Simulation summary

DFT (r2SCAN) predicts that Ag on Ti's site in Ti2CN (I41/amd) (an ordered alloy) has a Bader charge of Ag of 0.48 e, a magnetic moment of Ag of 0.0 μB, a relaxation volume of 6.3 Å³, a shortest Ag-C distance of 2.14 Å and a shortest Ag-N distance of 2.34 Å.